Simulation summary

MACE-MPA-0 (machine-learned potential) gives Y$_{2}$Au$_{2}$Ga in Cmmm, No. 65 a B$_{0}$ of 72 GPa.

DFT-PBEsol predicts that Mg$_{4}$GeSe$_{2}$S$_{3}$ in Cm, No. 8 has a polycrystalline longitudinal sound velocity of 5.996 km s⁻¹, a transverse sound velocity v$_{t}$ of the polycrystalline aggregate of 3.541 km s⁻¹ and an elastic Debye temperature θ$_{D}$ of 437.9 K.

DFT-PBEsol predicts that Zr$_{2}$Pt$_{2}$GaAs in I$\bar{4}$2d, No. 122 has an elastic Debye temperature θ$_{D}$ of 293.6 K.

DFT (LDA) gives WCo in P4/mmm, No. 123 a heat of formation of 0.0 eV/atom.